DFT results

the magnesium beryllium manganese telluride MgBeMn2Te4 (#160) was studied in DFT (PBEsol) (remark: not the ground state), where its formation energy per atom equals -0.17 eV atom⁻¹.
Within PET-MAD-S 1.6 (machine-learned potential), TlSbF8 (#38) (remark: without LO-TO splitting) is found to have a highest Γ-point phonon frequency of 724 cm⁻¹.
intermetallic Mg5Pd4Pt (#123) was studied in MACE-MPA-0 (machine-learned potential) (remark: doubtful: it relaxed to a cell whose proportions differ from the given one's by over 8%), where its formation energy per atom equals -0.76 eV atom⁻¹.
Within DFT (PBEsol), intermetallic TaTiNb5Pd (#71) is found to have an average volume per atom of 16.9 Å³/atom.